Simulation summary

Sn2Ge5Se7 in #12 by DFT (PBEsol) -> volume 22.9 Å³/atom